DFT results

* Au3LaPd2 (No. 191): r²SCAN electrons per atom (filled shells, Au 5d) 9.7, band centre from the Fermi level (filled shells, Au 5d) -4.84 eV
* Ba2PdRhSr6 (No. 225): r²SCAN bulk modulus 19 GPa
* Co4O8Zn (No. 12): r2SCAN+U shifted to the HSE06 gap refractive index at long wavelengths 2.56, electronic permittivity 6.57, refractive index at 589 nm 2.83, birefringence at long wavelengths 0.428, birefringence at 589 nm 0.583, onset of direct absorption at 1 per μm 2.44 eV
* Al5Co2La (No. 71): r²SCAN shear modulus 57.9 GPa, Young's modulus 145 GPa, Poisson ratio 0.25, density 4.81 g/cm³, hydrostatic bulk modulus 94.4 GPa, universal anisotropy index 0.39
* CeCdPN (R-3m): HSE calculated least direct gap 1.27 eV, calculated band gap with spin-orbit coupling 1.15 eV
* AgCl6LiRu (No. 163): r²SCAN mean electron mass 7.00 electron masses
* F6IrSc (No. 148): r²SCAN field gradient Vzz (Sc) -0.73 ×10²¹ V/m², field gradient's asymmetry (Sc) 0.00, quadrupole coupling size (Sc) 3.90 MHz, highest NQR line (Sc) 0.836 MHz, field gradient Vzz (F) 15.3 ×10²¹ V/m², field gradient's asymmetry (F) 0.13
* Hf3NbZn2 (No. 123): r²SCAN colour CIELAB (L*) 76, colour CIELAB (a*) 1, colour CIELAB (b*) -1, colour CIELAB (C*) 1
* Pd3Pt3Zn (No. 176): r²SCAN net moment 0.18 μB per atom
* C22H28Cl6O9 (No. 160): r2SCAN+rVV10 elastic constant (C11) 23.6 GPa, elastic constant (C12) 10.8 GPa, elastic constant (C13) 10.8 GPa, elastic constant (C33) 19.9 GPa, elastic constant (C44) 5.9 GPa, elastic constant (C14) 3.4 GPa
* Hf6Ir5Nb (No. 65): r²SCAN mean Bader basin volume (Hf) 12.9 Å³, mean Bader basin volume (Nb) 18.2 Å³, mean Bader basin volume (Ir) 23.1 Å³
* magnesium phosphide (No. 137): r²SCAN electron mass (in the ab plane) 0.35 m_e, electron mass (along c) 0.34 m_e
* Pd4Te (No. 43): r²SCAN elastic constant (C11) 166 GPa, elastic constant (C12) 119 GPa, elastic constant (C13) 114 GPa, elastic constant (C22) 210 GPa, elastic constant (C23) 141 GPa, elastic constant (C33) 141 GPa
* Cl5MnPbRb (No. 15): r2SCAN+U+rVV10 shifted to the HSE06 gap onset of direct absorption at 1 per μm 4.73 eV, calculated onset above band gap 0.11 eV, onset of direct absorption at 10 per μm 5.05 eV, direct absorption at 589 nm 0.00 per μm, efficiency of an ideal solar cell 0.5 μm thick by direct absorption 0.0 %
* HfIn3Ir2Y2 (No. 38): r²SCAN elastic constant (C11) 117 GPa, elastic constant (C12) 89.2 GPa, elastic constant (C13) 74.7 GPa, elastic constant (C22) 149 GPa, elastic constant (C23) 74.6 GPa, elastic constant (C33) 175 GPa
* Br3ClMgRb2 (No. 71): r2SCAN+rVV10 energy above hull 7 meV/atom, cohesive energy 3.32 eV/atom, density 3.53 g/cm³
* As2Cs4Ni (No. 166): r2SCAN+rVV10 energy of formation -0.45 eV per atom
* TlMnO3 (C2/c): r2SCAN+U sizes of spin moments (with spin-orbit coupling, Mn) 3.35 μB
* B2Mn5Mo2W (No. 127): r²SCAN electrons per atom (filled shells, W 5d) 5.0, band centre from the Fermi level (filled shells, W 5d) -3.07 eV, electrons per atom (filled shells, Mo 4d) 5.2, band centre from the Fermi level (filled shells, Mo 4d) -2.63 eV, electrons per atom (filled shells, Mn 3d) 5.7, band centre from the Fermi level (filled shells, Mn 3d) -2.51 eV
* AlGaSeTe3Zn (No. 1): r2SCAN+rVV10 electron density of states mass 0.42 m_e, effective density of conduction states at 300 K 6.8e+18 per cm³, distance to the next conduction band 0.59 eV, hole mass 0.56 m_e, hole density of states mass 1.4 m_e, effective density of valence states at 300 K 4.2e+19 per cm³
* AsSbSc4Te2 (No. 10): r²SCAN states at Fermi level with spin-orbit coupling 0.52 per eV per atom
* CrO6PtSb (No. 102): HSE calculated band gap 2.90 eV
* AuInPtTe3 (No. 63): r2SCAN+rVV10 electrons per atom (filled shells, Pt 5d) 8.9, band centre from the Fermi level (filled shells, Pt 5d) -3.68 eV, electrons per atom (filled shells, Au 5d) 9.6, band centre from the Fermi level (filled shells, Au 5d) -4.81 eV, electrons per atom (filled shells, In 5s) 1.5, band centre from the Fermi level (filled shells, In 5s) -5.05 eV
* Cr2HfO9Sr3 (No. 5): r2SCAN+U bulk over shear modulus 1.61, longitudinal sound speed 7.15 km/s, transverse sound speed 4.17 km/s, mean sound speed 4.62 km/s, Debye temperature 601 K, minimum lattice thermal conductivity 1.6 W/(m K)
* In3Sn2 (No. 71): r²SCAN mean Bader basin volume (In) 25.8 Å³, mean Bader basin volume (Sn) 28.5 Å³
* TiTeO3F2 (P21/m): r2SCAN+rVV10 shifted to the HSE06 gap refractive index at 589 nm (perpendicular to the ab plane) 1.92, refractive index at 589 nm (along a) 2.10, refractive index at 589 nm (along b) 2.16
* F12K6Ti (No. 148): r²SCAN energy of formation -2.88 eV per atom
* CoGe2Ti (No. 55): r²SCAN volume 13.9 Å³ per atom
* AsFeMo (No. 62): r²SCAN nearest neighbours (Fe–As) 2.31 Å, nearest neighbours (Mo–As) 2.56 Å
* CsCeAgS3 (Cmcm): r2SCAN+rVV10 electron density of states mass 32 m_e, effective density of conduction states at 300 K 4.6e+21 per cm³, distance to the next conduction band 0.00 eV, hole mass 1.6 m_e, hole density of states mass 2.5 m_e, effective density of valence states at 300 K 9.8e+19 per cm³
* Ho5Ni2Sb (No. 140): r²SCAN colour CIELAB (L*) 77, colour CIELAB (a*) 0.00, colour CIELAB (b*) 7, colour CIELAB (C*) 7
* BaSrPt8B2 (P6/mmm): r²SCAN permittivity at 633 nm (ε1) -1.1, permittivity at 633 nm (ε2) 22